Simulation summary

According to HSEsol, a neutral Zn vacancy (next to 1 As, 1 Br and 2 I) in Zn3AsBr2I in Pm (28-atom cell) has a computed widest gap near the Fermi level of 1.868 eV and a computed gap between filled and empty levels of 1.868 eV.
According to DFT (PBEsol), a neutral Ni vacancy (site 1 of 3) in ScNi7 in P-6m2 (24-atom cell, Sc-rich) has a formation energy of 2.1 eV.
At the vdW-DF level, Cu12Ca in C2/m, no. 12 shows a density of states within about 0.4 eV of the Fermi level of 0.300 states/eV per atom.
According to DFT (PBEsol), gallium at the platinum position (6-fold site) in NiPt4La in P-31m, no. 162 (sublattice concentration 1/24) has a density of states within about 0.4 eV of the Fermi level of 0.753 states/eV per atom.